Calculated properties

compound	symmetry	case	theory	remark	result
cubic RhAl	Pm-3m	V solute, element-rich limits at μ_i = μ_i(pure element) or where a vacancy formation energy reaches zero, other compounds neglected	r2SCAN	this method missed its lab check; this route is in doubt	equilibrium activation energy of diffusion by Rh vacancies, from its most stable site (Rh-rich) 7.40 eV; equilibrium activation energy of diffusion by Rh vacancies, from its most stable site (Al-rich) 3.55 eV
orthorhombic RhSi	Pnma	Pd solute, element-rich limits at μ_i = μ_i(pure element) or where a vacancy formation energy reaches zero, other compounds neglected	r2SCAN	this method missed its lab check; this route is in doubt	equilibrium activation energy of diffusion by Rh vacancies, from its most stable site (Rh-rich) 5.86 eV; equilibrium activation energy of diffusion by Rh vacancies, from its most stable site (Si-rich) 4.17 eV